Simulation summary

Fr<sub>2</sub>CoO<sub>3</sub> (#63) by r2SCAN+U -> shortest Co–O distance 1.75 Å, shortest Fr–O distance 3.05 Å